r2SCAN gives the (011) face of Mg2Ni3Pt (Cmcm) a work function of 4.06 eV.

r2SCAN gives Al4Mo5ReN12 (Amm2) (rich: N) a surface energy of the lowest termination of the easiest face at the N-rich limit of 1.54 J/m² and a work function of the lowest termination of the easiest face at the N-rich limit of 4.73 eV.

r2SCAN predicts that Ti2OTe2 (I4/mmm) has a theoretical band gap of 0.21 eV.

r2SCANh predicts that Ca8Ge15OsO40 (Pm) has a theoretical band gap of 1.66 eV.